DFT results

polar orthorhombic (Pca21) ZrO2 with Ce on 12.5% of the cation sites ((001) film at 0% biaxial strain, one quasi-random Zr28Ce4O64 cell, uniform polarization reversal through the tetragonal structure) was studied in HSE06 on r²SCAN+rVV10 geometries, where its calculated band gap (at the transition state) equals 4.01 eV.